DFT results

With r2SCAN, we obtain for a neutral S vacancy (next to 1 Mg and 3 Zn) in MgCd2ZnS4 (space group P3m1) (32-atom cell) an avg. 1NN radial relaxation around the defect (+ outward, − inward) of -0.040 angstrom and a largest displacement of a host atom of 0.769 angstrom. Calculations on the point defect V_Ge^{0} (site 4 of 5) in Ge7Si (space group Cmm2) (32 atoms per supercell) with PBEsol yield an avg. 1NN radial relaxation around the defect (+ outward, − inward) of -0.348 angstrom and a largest displacement of a host atom of 0.437 angstrom. With PBE, we obtain for the point defect Si_V^{0} in A15 V3Si (space group Pm-3n) (32 atoms per supercell) an avg. 1NN radial relaxation around the defect (+ outward, − inward) of 0.024 angstrom and a largest displacement of a host atom of 0.089 angstrom. With PBEsol, we obtain for the point defect Al_Ga^{0} (site 3 of 3) in AlGa3O6 (space group Cm) (30 atoms per supercell) an avg. 1NN radial relaxation around the defect (+ outward, − inward) of -0.061 angstrom and a largest displacement of a host atom of 0.064 angstrom.